With harmonic transition-state theory on r2SCAN+rVV10//rev-vdW-DF2, we obtain for Si2H6* → SiH3SiH2* + H* on the Si-terminated (10-11) surface of hexagonal MoSi2 (remark: the same calculation in rev-vdW-DF2 missed its lab check on barriers; a bond is so stretched that an adsorbate may be little more than its pieces; the saddle is mainly another motion than the bond's breaking) a log10 of the backward rate constant in s⁻¹ (300 °C, per site at unit coverages) of -0.3.